MGGAC run on monoclinic MgZnGe3O8 (Cm) finished: theoretical largest gap near E_F = 3.930 eV, theoretical electronic gap between occupied and empty levels = 3.930 eV
optB86b-vdW run on orthorhombic InAl4P2As3(100) slab (Imm2), 8.0 Å slab finished: conduction band minimum below the vacuum level = 4.3 eV
DFT-r2SCAN run on ferroelectric LiNbO3 (R3c), Ca substituting for Nb, 1 in 8 finished: theoretical largest gap near E_F = 2.377 eV, theoretical electronic gap between occupied and empty levels = 1.179 eV [measured: undoped LiNbO3 (trigonal, R3c): band gap 4.0 eV]
HISS run on orthorhombic Zr3Pd4P4 (Immm) finished: N(E) within ~0.4 eV of E_F = 0.234 states/eV per atom
DFT-r2SCAN run on tetragonal Cr4Ga (I4/m) finished: unit-cell edge length a = 6.392 Å, cell length c = 2.887 Å, calculated density = 7.820 g/cm^3, average nearest-neighbor distance = 2.449 Å, average bond length from Ga to its 14 closest atoms = 2.666 Å
DFT-HSE06 run on rhombohedral Hg4STe3 (R3m) finished: theoretical electronic gap between occupied and empty levels = 0.000 eV
DFT-PBEsol run on Li9Sb2As (Immm) finished: volume per atom = 16 Å3/atom
DFT-HSE06 run on Ti2AgCu3 (P3m1), (11-20) surface, 4.0 Å film finished: theoretical band-gap energy = 0.0 eV